First-principles data

[DD-RSH-CAM] ordered In0.125Al0.875N (space group #8), interstitial P (P_i), alloy with an ordered atomic arrangement (remark: a lower state may be missing; this method missed its lab check): lowest stable charge = -1 e
[HSE06] HfZrO4 (space group Cmmm), interstitial H (remark: a lower state may be missing; the carriers may be the host's own; a charge may not be stable; a further charge may be stable): lowest stable charge = -1 e
[DD-RSH-CAM] CaF2 (space group Fm-3m), N on F's site (remark: a further charge may be stable): lowest stable charge = -2 e
[r2SCAN+rVV10 with HSE06 band edges] tungstenite (WS2) (space group #194), W-site Au (AuW) (remark: a charge may not be stable; a lower state may be missing): lowest stable charge = -2 e
[DD-RSH-CAM] tetragonal BaTiO3 (space group P4mm), Co on Ti's site (remark: the perfect host is probably unstable at 0 K; a further charge may be stable; this method missed its lab check): lowest stable charge = -3 e
[DD-RSH-CAM] alpha-SnO, interstitial Ru (Ru_i) (remark: a lower state may be missing; this method missed its lab check): lowest stable charge = 0.00 e
[DD-RSH-CAM] AlSb (aluminum antimonide), Sb-site O (OSb) (remark: a charge may not be stable; a further charge may be stable; this method missed its lab check): lowest stable charge = -2 e
[HSE06] monoclinic HfO2, Hf-site Ir (IrHf): lowest stable charge = -3 e
[r2SCAN with HSE06 band edges] Si2CN4 (space group #41), interstitial As (As_i) (remark: a lower state may be missing; a further charge may be stable; the carriers may be the host's own; a charge may not be stable): lowest stable charge = -3 e
[DD-RSH-CAM] cubic Sc2O3, interstitial P (P_i) (remark: a lower state may be missing; the guest may have taken a host atom's site; this method missed its lab check): lowest stable charge = -3 e
[r2SCAN+rVV10 with HSE06 band edges] 3R-MoS2 (space group R3m), interstitial As (remark: a lower state may be missing; a further charge may be stable): lowest stable charge = -1 e
[DD-RSH-CAM] ZnTe (space group F-43m), Sn on Zn's site (remark: a charge may not be stable; a further charge may be stable): lowest stable charge = -2 e
[HSE06] rutile SnO2 (space group #136), Sn-site Ga (GaSn) (remark: not checked against measurements): lowest stable charge = -1 e
[r2SCAN with HSE06 band edges] Al7BN8 (space group #8), B-site La (LaB), alloy with an ordered atomic arrangement (remark: the carriers may be the host's own; a further charge may be stable): lowest stable charge = 0.00 e
[DD-RSH-CAM] 3C-SiC, C-site Ti (TiC) (remark: a lower state may be missing; this method missed its lab check): lowest stable charge = 0.00 e
[r2SCAN with HSE06 band edges] bixbyite Y2O3, Y-site Pt (PtY), 24d Wyckoff site with 6 oxygen neighbors, average site–O distance 2.28 Å: lowest stable charge = -3 e
[r2SCAN with HSE06 band edges] beta-Si3N4, interstitial As (As_i) (remark: a lower state may be missing; a further charge may be stable): lowest stable charge = -3 e
[r2SCAN+rVV10 with HSE06 band edges] 2H-WSe2, W-site C (CW): lowest stable charge = -2 e
[DD-RSH-CAM] α-Al2O3, Al-site Fe (FeAl) (remark: a charge may not be stable; a further charge may be stable; this method missed its lab check): lowest stable charge = -2 e
[r2SCAN+rVV10 with HSE06 band edges] α-As2Se3, As-site Al (AlAs), 4e site, 3-fold Se coordination, ⟨d⟩ = 2.42 Å (remark: a further charge may be stable; a charge may not be stable; a lower state may be missing): lowest stable charge = -2 e
[r2SCAN with HSE06 band edges] ferroelectric LiNbO3 (space group R3c), interstitial Si (remark: a lower state may be missing; a further charge may be stable): lowest stable charge = 1 e
[HSE06] ZnSe (zinc selenide), Se-site Sn (SnSe) (remark: a further charge may be stable; a charge may not be stable): lowest stable charge = -2 e
[DD-RSH-CAM] ZnInGaO4 (zinc indium gallium oxide) (space group #160), In-site Y (YIn): lowest stable charge = 0.00 e
[DD-RSH-CAM] zinc-blende BN, interstitial Ta (Ta_i) (remark: a lower state may be missing; a further charge may be stable; this method missed its lab check): lowest stable charge = -1 e
[DD-RSH-CAM] orthorhombic Sb2Se3 (space group Pnma), Ga on Sb's site, on the 4c site with 5 Se neighbours at a mean 2.84 Å (remark: a further charge may be stable; a charge may not be stable; a lower state may be missing): lowest stable charge = -2 e
[HSE06] rhombohedral AlF3, interstitial Cr (Cr_i) (remark: a lower state may be missing; a charge may not be stable; the guest may have taken a host atom's site; this method missed its lab check): lowest stable charge = -2 e
[DD-RSH-CAM] tetragonal ZrO2, Zr-site Pt (PtZr) (remark: a further charge may be stable): lowest stable charge = -4 e
[HSE06] ordered In0.75Al0.25As (space group #215), In-site Ru (RuIn), alloy with an ordered atomic arrangement (remark: a lower state may be missing; a charge may not be stable; a further charge may be stable): lowest stable charge = -1 e
[r2SCAN with HSE06 band edges] Ge, interstitial B (B_i) (remark: a lower state may be missing; this method missed its lab check): lowest stable charge = -1 e
[r2SCAN with HSE06 band edges] trigonal YOF, Y-site Zr (ZrY) (remark: a charge may not be stable; a further charge may be stable; the carriers may be the host's own; this method missed its lab check): lowest stable charge = -3 e
[r2SCAN with HSE06 band edges] Ta3N5 (tantalum nitride) (space group #63), interstitial Co (Co_i) (remark: a lower state may be missing): lowest stable charge = 0.00 e
[DD-RSH-CAM] zinc-blende GeSi (space group F-43m), Ba on Ge's site (remark: a further charge may be stable; a charge may not be stable): lowest stable charge = -2 e